Calculated properties

At the LDA level, wurtzite Al0.83Sc0.17N with Lu on 4.17% of the cation sites (stress-free, one quasi-random Al38Sc8Lu2N48 cell) (remark: the same calculation in HSE06 missed its lab check) shows a calculated band gap Eg (counting any defect levels) of 3.68 eV. At the HSE06 on r2SCAN+rVV10 geometries level, cation-deficient rocksalt AlN with 6.25% Zr and 2.08% compensating vacancies on the cation sublattice (stress-free, one quasi-random Al44Zr3N48 cell) (remark: this method missed its lab check) shows a calculated band gap Eg (counting any defect levels) of 3.32 eV. At the HSE06 on r2SCAN+rVV10 geometries level, Ti-substituted Pca2₁ ZrO2, 6.25% of cation sites ((111) film at -1% biaxial strain, one quasi-random Zr30Ti2O64 cell, lowest unconstrained path found for polarization reversal in 32 formula units) shows a calculated band gap Eg (at the transition state) of 4.97 eV. At the HSE06 on r2SCAN+rVV10 geometries level, layered hexagonal GaN doped with 16.7 cat% In, held flat (stress-free, one quasi-random Ga40In8N48 cell) (remark: this method missed its lab check) shows a calculated band gap Eg (counting any defect levels) of 2.29 eV. According to HSE06 on r2SCAN+rVV10 geometries, wurtzite-structure AlN containing 16.7 at.% calcium and 16.7 at.% hafnium relative to total cations (stress-free, one quasi-random Al32Ca8Hf8N48 cell) (remark: this method missed its lab check) has a calculated band gap Eg (counting any defect levels) of 2.94 eV. According to r2SCAN, layered hexagonal (held flat) GaN with B on 16.7% of the cation sites (clamped to the wurtzite phase's (0001) plane at +2% biaxial strain, one quasi-random Ga40B8N48 cell) (remark: the same calculation in HSE06 missed its lab check) has a calculated band gap Eg (counting any defect levels) of 1.83 eV. At the HSE06 on r2SCAN+rVV10 geometries level, Ruddlesden-Popper Sr2TiO4 with 1 Ti replaced by Sn per 4 formula units (stress-free, space group P4/m) (remark: not checked against measurements) shows a calculated band gap Eg of 3.54 eV. According to HSE06 on r2SCAN+rVV10 geometries, GaN (wurtzite), Sc content 50% of cation sites ((0001) film at 0% biaxial strain, one quasi-random Ga24Sc24N48 cell) (remark: this method missed its lab check) has a calculated band gap Eg (counting any defect levels) of 3.85 eV. According to HSE06 on r2SCAN+rVV10 geometries, the 180-degree domain wall lying in (110) in ferroelectric Pca21 ZrO2 (with the tetragonal pattern kept and the polar layers shifted by half a cell) (remark: not checked against measurements) has a calculated band gap Eg (of a single domain, on the supercell's k-mesh) of 5.57 eV, a calculated band gap Eg (with the walls, on the supercell's k-mesh) of 5.56 eV, a valence-band edge shift with respect to the single domain of 0.03 eV and a conduction band edge energy referenced to the single-domain conduction band edge of 0.03 eV. According to HSE06 on r2SCAN+rVV10 geometries, the nonpolar orthorhombic Pbcn polymorph of HfO2 at cation fractions of 3.12% Al and 3.12% Nb (stress-free, one quasi-random Hf30AlNbO64 cell) (remark: not checked against measurements) has a calculated band gap Eg (counting any defect levels) of 5.08 eV. At the HSE06 on r2SCAN+rVV10 geometries level, t-ZrO2:Sc (P42/nmc) with 6.25% Sc on the cation sublattice and 1.56% charge-compensating V_O on the O sublattice (clamped to the polar phase's (111) plane at +2% biaxial strain, in its own lowest orientation, one quasi-random Zr30Sc2O63 cell) (remark: not checked against measurements; the tetragonal cell is distorted, and is tetragonal only on average) shows a calculated band gap Eg (counting any defect levels) of 5.43 eV. At the LDA level, AlN:Zn,V (16.7 and 8.33 cat%, respectively), layered hexagonal structure with the layers fixed flat (stress-free, one quasi-random Al36Zn8V4N48 cell) (remark: the same calculation in HSE06 missed its lab check; a structure has almost no gap, so the k-mesh may be too coarse) shows a calculated band gap Eg (counting any defect levels) of 0.03 eV. At the HSE06 level, wurtzite-structure GaN containing 8.33 at.% magnesium and 8.33 at.% silicon relative to total cations (stress-free, one quasi-random Ga40Mg4Si4N48 cell) (remark: this method missed its lab check) shows a calculated band gap Eg (counting any defect levels) of 3.12 eV. According to HSE06 on r2SCAN+rVV10 geometries, Gd,Ta co-doped antipolar orthorhombic Pbca HfO2 with 6.25% Gd and 6.25% Ta on the cation sites (stress-free, one quasi-random Hf28Gd2Ta2O64 cell) (remark: not checked against measurements; 4f levels left out) has a calculated band gap Eg (counting any defect levels) of 5.38 eV. At the rev-vdW-DF2 level, orthorhombic Ti7Br16 (space group Pnnm) (remark: has imaginary modes; open d shells are described poorly without a U; on a k-mesh that can miss the band edges) shows a calculated band gap Eg of 0.00 eV. At the HSE06 on r2SCAN+rVV10 geometries level, tetragonal (P42/nmc) HfO2 with uncompensated vacancies on 1.56% of the O sites (clamped to the polar phase's (111) plane at 0% biaxial strain, in its own lowest orientation, Hf32O63 cell) (remark: not checked against measurements) shows a calculated band gap Eg (counting any defect levels) of 2.62 eV. According to PBEsol, AlN in the NaCl (B1) structure containing 66.7% gallium on the metal sites (stress-free, one quasi-random Ga32Al16N48 cell) (remark: the same calculation in HSE06 missed its lab check) has a calculated band gap Eg (counting any defect levels) of 1.39 eV. At the HSE06 on r2SCAN+rVV10 geometries level, AlN (wurtzite), Dy content 8.33% of cation sites (stress-free, one quasi-random Al44Dy4N48 cell, lowest unconstrained path found for polarization reversal in 48 formula units) (remark: 4f levels left out) shows a calculated band gap Eg (at the transition state) of 4.55 eV. At the HSE06 on r2SCAN+rVV10 geometries level, anatase TiO2:Ba,Ta (1 Ba and 2 Ta at Ti sites, 16-formula-unit cell) (lowest arrangement found, stress-free, space group P1) (remark: not checked against measurements) shows a calculated band gap Eg of 3.27 eV. At the HSE06 on r2SCAN+rVV10 geometries level, polar orthorhombic (Pca21) HfO2 with Ce on 6.25% of the cation sites ((111) film at 0% biaxial strain, one quasi-random Hf30Ce2O64 cell) (remark: not checked against measurements) shows a calculated band gap Eg (counting any defect levels) of 4.01 eV. At the HSE06 on r2SCAN+rVV10 geometries level, wurtzite-structure AlN containing 8.33 at.% magnesium and 8.33 at.% hafnium relative to total cations ((0001) film at -3% biaxial strain, one quasi-random Al40Mg4Hf4N48 cell) (remark: this method missed its lab check) shows a calculated band gap Eg (counting any defect levels) of 3.95 eV. At the LDA level, P21/c ZrO2 with 6.25% of the cations replaced by Al, charge-balanced by O vacancies at 1.56% site concentration (clamped to the polar phase's (001) plane at +1% biaxial strain, in its own lowest orientation, one quasi-random Zr30Al2O63 cell) (remark: not checked against measurements) shows a calculated band gap Eg (counting any defect levels) of 3.60 eV. At the HSE06 on r2SCAN+rVV10 geometries level, Ga0.75Sc0.25N in the NaCl (B1) structure containing 16.7% gadolinium on the metal sites (stress-free, one quasi-random Ga28Sc12Gd8N48 cell) (remark: this method missed its lab check; 4f levels left out) shows a calculated band gap Eg (counting any defect levels) of 2.67 eV. According to r2SCAN+rVV10, HfO2 with the monoclinic P21/c crystal structure (clamped to the polar phase's (111) plane at -1% biaxial strain, in its own lowest orientation) (remark: not checked against measurements; the monoclinic phase is strongly distorted) has a calculated band gap Eg of 5.16 eV.